According to PBEsol, Zr4AlN3 (space group P63/mmc) (at 10 GPa) has a dilatation ΔV/V of -4.599 %. At the PBE level, Pb₂HfRuO₆ (space group P4/mmm) (at a pressure of 3 GPa) shows a dilatation ΔV/V of -1.890 %. At the rev-vdW-DF2 level, PbSiP2 (space group R3m) (at 3 GPa) shows a dilatation ΔV/V of -8.595 %. According to PBEsol, PbTiO₂S (space group P4/mmm) (at a pressure of 5 GPa) has a dilatation ΔV/V of -3.736 %.